DFT results

Sn3Ge2Si (P3m1, No. 156), under biaxial strain of -0.75% in the (0001) plane by HSE06 => density of states within about 0.4 eV of the Fermi energy 0.084 states/eV per atom
AlRu6Si (P4/mmm, No. 123) by PBEsol => wavenumber of the lowest-lying optical phonon at the Brillouin zone centre (negative if imaginary) -48.69 cm⁻¹
InGaAl4Se6 (Cm) by r2SCAN+D3(BJ) (remark: doubtful) => electron effective mass m* 0.33 m₀
Ta3Co7MoAl (P3m1) by PET-OMat-S (machine-learned potential) => elastic modulus C44 59.61 GPa, Poisson's ratio (Hill) 0.328, longitudinal sound velocity v_l (polycrystalline) 5.411 km/s, speed of sound (shear waves, polycrystal) 2.740 km/s, Debye temperature derived from elastic moduli 389.2 K